Compound & Symmetry & System & Method & Nearest-neighbor distance averaged over all atoms [Å] & Mean distance d$_{avg}$ of the 6 nearest atoms from the Mo site [Å] \\
\hline
Mo$_{2}$Sr$_{3}$O$_{7}$ & #139 & lattice parameters set to Sr$_{3}$V$_{2}$O$_{7}$ values & GGA-PBEsol & 2.063 & 1.930 \\